Simulation summary

compound	system	theory	remark	harmonic Gibbs free energy of adsorption at 10 Pa and 200 °C [eV]	harmonic Gibbs free energy of adsorption at 10 Pa and 300 °C [eV]	harmonic Gibbs free energy of adsorption at 10 Pa and 400 °C [eV]
Al(CH2CHCH2)(CH3)2 on the Al-terminated (100) surface of NiAl	-	RPBE//rev-vdW-DF2	the same calculation in rev-vdW-DF2 missed its lab check on binding energies	0.08	0.39	0.70
Si-terminated Mo5Si3(110) with an adsorbed I atom	-	RPBE//rev-vdW-DF2	the same calculation in rev-vdW-DF2 missed its lab check on binding energies	-1.46	-1.25	-1.05
F adatom on Ir(100)	-	r²SCAN+rVV10//rev-vdW-DF2	the same calculation in rev-vdW-DF2 missed its lab check on binding energies	-2.82	-2.61	-2.41
Al(CH3CH(CH2)CH3)2I adsorbed on Al/Cu-terminated θ-CuAl2(101)	-	rev-vdW-DF2	this method missed its lab check on binding energies; some starts fell apart, so it may be short-lived	-0.05	0.24	0.52
SiF2I2* on Si/Ti-terminated Ti5Si3(0001)	-	RPBE//rev-vdW-DF2	the same calculation in rev-vdW-DF2 missed its lab check on binding energies; the program warned about an electronic state; an adsorbate has partly split	0.09	0.35	0.62
Al(dmap)(CH3)2 adsorbed on Al/Cu-terminated η2-CuAl(001) (axes b < c < a)	dmap: 1-dimethylamino-2-propoxide	r²SCAN+rVV10//rev-vdW-DF2	the same calculation in rev-vdW-DF2 missed its lab check on binding energies	-0.62	-0.31	0.00
Al(CH3CH(CH2)CH3)2(acac)(ads) on RuAl(110) (Al/Ru termination)	acac: acetylacetonate	optB88-vdW//rev-vdW-DF2	the same calculation in rev-vdW-DF2 missed its lab check on binding energies	-0.80	-0.43	-0.06
HN(CH3)2 on the Al-terminated (10-11) surface of Ni2Al3	-	r²SCAN+rVV10//rev-vdW-DF2	the same calculation in rev-vdW-DF2 missed its lab check on binding energies	-0.13	0.12	0.37
CH2CHNCCH2 adsorbed on Co/Si-terminated CoSi2(110)	-	RPBE//rev-vdW-DF2	the same calculation in rev-vdW-DF2 missed its lab check on binding energies; the surface itself rearranges	0.07	0.40	0.74
TiF3(ads) on the mixed Si–Ti termination of C54-TiSi2(131) (unit cell edges a < b < c)	-	rev-vdW-DF2	this method missed its lab check on binding energies	-2.55	-2.27	-2.00
cyclo[CH(SiH3)CHCHCHCH] adsorbed on Si-terminated HfSi(210) (axes b < c < a)	-	rev-vdW-DF2	this method missed its lab check on binding energies	-0.53	-0.24	0.05
Ru(acac)2(CO)2 adsorbed on Ru(10-11)	acac: acetylacetonate	r²SCAN+rVV10//rev-vdW-DF2	the same calculation in rev-vdW-DF2 missed its lab check on binding energies	-3.89	-3.51	-3.14